{"formula": "TlMo3Te3", "sg": "P63/m", "case": "relaxed using the r2SCAN functional", "xc": "r²SCAN + Boltzmann transport with a constant relaxation time", "remark": "this method missed its lab check on Hall coefficients for a constant mean free path; without dispersion, so weakly bound layers or chains may lie too far apart; its Fermi surface is small, so slight doping could change this greatly; a component's sign depends on the scattering that is assumed; so anisotropic that a polycrystal's value can lie far from the mean; numerically unsure, as it hardly conducts in one direction", "initial slope dρ_H/dB of the ordinary Hall resistivity for B ∥ a at 295 K (negative if electron-like) [×10⁻¹⁰ m³/C]": 34.6, "weak-field ordinary Hall constant at 295 K for a c-axis field (positive if hole-like) [×10⁻¹⁰ m³/C]": -1340, "ordinary Hall coefficient R_0 in the weak-field limit at 295 K, averaged over directions (negative for electron-like carriers) [×10⁻¹⁰ m³/C]": -423}
{"formula": "MoBe12", "sg": "I4/mmm", "case": "r2SCAN structure", "xc": "PBEsol + Boltzmann transport with a constant mean free path", "remark": "the same calculation in r2SCAN missed its lab check; the mean Hall coefficient's sign depends on the scattering that is assumed", "initial slope dρ_H/dB of the ordinary Hall resistivity for B ∥ a at 295 K (negative if electron-like) [×10⁻¹⁰ m³/C]": -1.02, "weak-field ordinary Hall constant at 295 K for a c-axis field (positive if hole-like) [×10⁻¹⁰ m³/C]": 2.22, "ordinary Hall coefficient R_0 in the weak-field limit at 295 K, averaged over directions (negative for electron-like carriers) [×10⁻¹⁰ m³/C]": 0.063}
{"formula": "fluorite-type platinum dialuminide", "case": "relaxed using the r2SCAN functional", "xc": "r²SCAN + Boltzmann transport with a constant mean free path", "remark": "this method missed its lab check", "low-field Hall coefficient R_0 at T = 295 K [×10⁻¹⁰ m³/C]": 0.518}
{"formula": "B2 ScZn", "sg": "Pm-3m", "xc": "RPBE + Boltzmann transport with electron-phonon scattering", "remark": "the same calculation in r2SCAN missed its lab check on Hall coefficients for a constant mean free path; may not be converged", "low-field Hall coefficient R_0 at T = 295 K [×10⁻¹⁰ m³/C]": 0.042}